Calculated properties

We ran VASP (PBE, half hole) on H3C–Si(NH)–Si–H dimers at +1.5% strain and found that its N 1s shift is -1.44 eV, its Si 2p shift of the left atom is 0.43 eV and its Si 2p shift of the right atom is 0.01 eV.
When C in GaN is calculated with VASP (PBE), the level above the valence edge is 0.4524 eV, the log10 of the hole capture coefficient is -5.49 cm³/s, the DLTS peak temperature is 198 K and the luminescence energy is 2.65 eV.